Computed values

When Mo2Co [No. 225] (under 1.5 GPa pressure) is calculated with LDA, the density of states within about 0.2 eV of the Fermi level is 1.220 states/eV per atom.